Simulation summary

## CaReH8 (space group #82)
a learned potential, which relaxed it where DFT didn't results
volume, as a learned potential alone relaxes it: 9.10 Å³ per atom
formation energy, as a learned potential alone relaxes it: -0.066 eV per atom
energy above rivals, as a learned potential alone relaxes it: 140 meV per atom

## YRhAl (space group #63)
a learned potential, which relaxed it where DFT didn't results
volume, as a learned potential alone relaxes it: 18.95 Å³ per atom
formation energy, as a learned potential alone relaxes it: -0.892 eV per atom
energy above rivals, as a learned potential alone relaxes it: 43 meV per atom

## Ca3Sc5As4 (space group #166)
a learned potential, which relaxed it where DFT didn't results
volume, as a learned potential alone relaxes it: 26.37 Å³ per atom
formation energy, as a learned potential alone relaxes it: -0.960 eV per atom
energy above rivals, as a learned potential alone relaxes it: 125 meV per atom

## YRh4Si6 (space group #187)
a learned potential, which relaxed it where DFT didn't results
volume, as a learned potential alone relaxes it: 14.59 Å³ per atom
formation energy, as a learned potential alone relaxes it: -0.728 eV per atom
energy above rivals, as a learned potential alone relaxes it: 111 meV per atom

## HgPtO3 (space group #63)
a learned potential, which relaxed it where DFT didn't results
volume, as a learned potential alone relaxes it: 11.56 Å³ per atom
formation energy, as a learned potential alone relaxes it: -0.495 eV per atom
energy above rivals, as a learned potential alone relaxes it: 60 meV per atom

## NiPt4GaAs (space group P4/mmm)
a learned potential, which relaxed it where DFT didn't results
volume, as a learned potential alone relaxes it: 14.75 Å³ per atom
formation energy, as a learned potential alone relaxes it: -0.387 eV per atom
energy above rivals, as a learned potential alone relaxes it: 46 meV per atom

## KSnO2 (space group R-3m)
the learned potential PET-MAD, at its own relaxed structure and not DFT's results
volume, as a learned potential alone relaxes it: 15.87 Å³ per atom
formation energy, as a learned potential alone relaxes it: -1.454 eV per atom
energy above rivals, as a learned potential alone relaxes it: 286 meV per atom

## Rb3PtHg (space group R3c)
a learned potential, which relaxed it where DFT didn't results
volume, as a learned potential alone relaxes it: 40.17 Å³ per atom
formation energy, as a learned potential alone relaxes it: 0.025 eV per atom
energy above rivals, as a learned potential alone relaxes it: 135 meV per atom

## LiTc2B2 (space group #127)
a learned potential, which relaxed it where DFT didn't results
volume, as a learned potential alone relaxes it: 9.67 Å³ per atom
formation energy, as a learned potential alone relaxes it: -0.349 eV per atom
energy above rivals, as a learned potential alone relaxes it: -40 meV per atom

## ScMo4GaSi2 (space group #12)
a learned potential, which relaxed it where DFT didn't results
volume, as a learned potential alone relaxes it: 15.20 Å³ per atom
formation energy, as a learned potential alone relaxes it: -0.333 eV per atom
energy above rivals, as a learned potential alone relaxes it: 150 meV per atom